DFT (r2SCAN) gives an O atom (bonded to 2 In and 2 Zn; 2.69 Å from the defect) at an O vacancy holding one H (charge -1; as H on metal; the missing O was bonded to 3 In; nearest metals In at 1.6 Å, In at 1.9 Å, In at 2.1 Å, Zn at 3.0 Å and Zn at 3.3 Å) in low-density amorphous InGaZnO4 (4.75 g/cm³) (remark: such values missed their lab check; a learned potential made the glass; it may ionize in a larger cell; metals trap two of the electrons, and in HSE06 such forms are almost never as stable as charge +1) a nuclear quadrupole coupling constant C_Q of ¹⁷O of -2.05 MHz and a η_Q of 0.69.
rev-vdW-DF2 predicts that the band of the symmetric Ir-O stretch of O bonded to three Ir (4 modes per cell) on Ir(111), with a quarter layer of O in fcc hollows (2×2) (1.0 nm² cell) (remark: not checked against measurements) has an absolute IR intensity A per cell (E-field perpendicular to the surface) of 13 km/mol.
RPBE//rev-vdW-DF2 predicts that CH3(ads) → CH2(ads) + H(ads) on the Ru(10-11) surface has an activation barrier relative to the adsorbed reactant of 0.47 eV.
DFT (r2SCAN) gives the recoil ejection of SiF3 from the surface of Si0.5Ge0.5(100)-(2×1), with one H on each dimer atom, then modified (H replaced by F: 4.9 per nm²) (1.22 nm² cell, 0 K, initial velocity along the outward normal given to the whole SiF3 unit, which is anchored by 1 Si-Ge bond and whose Si sits 0.89 Å below the top atom) (remark: Bader's method divides the host's own bonds unreliably) an atoms-in-molecules (AIM) charge on the kicked Si before the impulse of 2.49 e and a mean partial charge from Bader analysis on the germanium attached to it before momentum transfer of -0.28 e.
r²SCAN+rVV10 gives Mg and Hf co-doped wurtzite Al0.67Sc0.33N (4.17% and 4.17% of cation sites, respectively) (stress-free, Al28Sc16Hf2Mg2N48 SQS supercell, one configuration) a static k value perpendicular to the c-axis at fixed strain of 9.60 and a static k value along c at fixed strain of 13.61.
DFT (r2SCAN) predicts that a Ta substitutional on Hf (TaHf) in HfO2 in Pca2_1 (total magnetic moment 1 μB for q = -4 and 0 μB for q = -5) (remark: an unsure charge correction; the host itself traps this carrier about as well; this method missed its lab check) has a trap level E_t − E_v (4-/5-) of 4.90 eV and a trap depth E_c − E_t (4-/5-) of 0.04 eV.
DD-r²SCAN predicts that vanadium (V, which isn't a vacancy) on Si's site in diamond cubic Si in Fd-3m (net spin 1 μB at charge 0 and 2 μB at charge -1) (remark: the spin is unsure; such values missed their lab check) has a Franck–Condon relaxation energy in charge state 0 after a vertical transition from charge state -1 of 0.03 eV, a S_HR in charge state 0, from the geometry of charge state -1 of 1.3, an effective vibrational quantum ħΩ at charge 0 along the generalized coordinate Q between charge states 0 and -1 of 26 meV, a Franck–Condon relaxation energy in charge state -1 after a vertical transition from charge state 0 of 0.04 eV, a S_HR in charge state -1, from the geometry of charge state 0 of 1.3 and an effective vibrational quantum ħΩ at charge -1 along the generalized coordinate Q between charge states 0 and -1 of 27 meV.
RPBE + defect scattering theory predicts that an interstitial O atom (O_i) in TaSi2 in P6_222 (remark: not checked against measurements) has a Δρ_0,avg/c in the dilute limit of 39.3 μΩ cm per at.%.
transition-state theory on PBEsol with r²SCAN+rVV10's prefactor gives a single Mo adatom at a close-packed step on Mo(110) with Sn in every other edge site (remark: the same calculation in r2SCAN+rVV10 missed its lab check on barriers; the adatom is metastable, as it's lower once it enters or rearranges the surface; the added element's arrangement is assumed) a hop-over (roll-over) step-descent rate per path at 25 °C of 3.1e-26 s⁻¹, a hop-over (roll-over) step-descent rate per path at 100 °C of 1.5e-18 s⁻¹, a hop-over (roll-over) step-descent rate per path at 250 °C of 8.5e-10 s⁻¹ and a hop-over (roll-over) step-descent rate per path at 400 °C of 6.1e-05 s⁻¹.
HSE06 on r²SCAN+rVV10 geometries predicts that monoclinic (P21/c) ZrO2 with La on 6.25% of the cation sites and compensating vacancies on 1.56% of the O sites, with the dopants filling adjacent cation planes in turn, normal to the polar phase's b axis (stress-free, Zr30La2O63 cell) (remark: not checked against measurements) has a calculated band-gap energy (counting any defect levels) of 4.95 eV.
transition-state theory on ωB97M-V//r²SCAN+rVV10 gives (cyclopentadienyl)tris(dimethylamido)hafnium adsorbed on a full inhibitor layer of CF3COOH (bound by CF3COOH + NH2* → C2O2F3* + NH3; 3.4 per nm²), less one molecule per cell, on amorphous Si3N4 with surface densities of 4.3 NH2 and 4.3 NH per nm² (1.16 nm² supercell) (remark: not checked against measurements; one patch of a glass that a learned potential made; the slab has a lower form; with estimated vibrations) an E_a(molecular desorption, 250 °C) in the Arrhenius rate law of 1.00 eV, a 150 °C rate constant for desorption as the intact molecule, as log10(k/s⁻¹) of 7.2, a 250 °C rate constant for desorption as the intact molecule, as log10(k/s⁻¹) of 9.5 and a 350 °C rate constant for desorption as the intact molecule, as log10(k/s⁻¹) of 11.0.
PBEsol + Boltzmann transport with a constant mean free path predicts that TlSr2CaCu2O7 in P4/mmm (r2SCAN structure) (remark: not checked against measurements) has a three-axis-averaged transverse orbital Δρ/ρ(0) at Bℓ = 100 T nm (ℓ the mean free path) of 0.71 %, a three-axis-averaged transverse orbital Δρ/ρ(0) at Bℓ = 1000 T nm (ℓ the mean free path) of 33 %, a longitudinal orbital MR ratio [ρ(B) − ρ(0)]/ρ(0) at Bℓ = 100 T nm, three-axis mean of 0.16 % and a longitudinal orbital MR ratio [ρ(B) − ρ(0)]/ρ(0) at Bℓ = 1000 T nm, three-axis mean of 7.2 %.
B3LYP-D4/C-PCM predicts that the second intermediate species formed as HF splits the silicon–oxygen bond of Si(OSiH3)3-OH (a cluster mimicking SiO2) in aqueous solution (3 further explicit waters, etchant at 1 mol/L, associative path; at this point: adduct) has a Si-O bond distance (bond to the leaving group) of 1.882 Å, an interatomic distance between Si and F in the new bond of 1.724 Å and a ∠(new bond, bond to LG) of 178 degrees.
r²SCAN on HSE06 geometries predicts that an interstitial H atom complexed with a Si vacancy (H_i–V_Si) in 4H-SiC (4H, charge state 0, S = 3/2, hexagonal Si site, approximately C_3v symmetry) (remark: such values missed their lab check; a state with opposed spins is lower; not HSE06's ground state; not corrected for spin contamination) has a spin-spin contribution to the zero-field splitting D of 1433 MHz and an unsigned ZFS E value (electron spin dipolar term only) of 0.00 MHz.
r²SCAN ΔSCF on r²SCAN+rVV10 geometries predicts that a C atom (in C3H10N, which has no bond to the surface; bonded to 3 H and C) of reacted HNEtMe (turned into C3H10N (with H from the slab, with no bond to the surface)) on alpha-quartz SiO2(0001) bearing 9.7 geminal silanol groups per square nanometer (surface coverage 0.70 nm⁻²) (remark: its lab check passed, but had no case like this; other products may be lower) has a C 1s binding energy (referenced to the vacuum level of the adsorbate-free surface, calibrated to one measured line) of 291.11 eV.
RPBE//r²SCAN+rVV10 gives the removal of one surface atom as AlF3(g) on (0001)-oriented α-phase Al2O3 (initially adsorbate-free) with 2 F substituted per O removed, at 2.9 O removed per nm² (1.37 nm² surface cell) (remark: not checked against measurements; an upper bound) a removal energy at the easiest site found, with any ligands taken from the surface of 4.31 eV.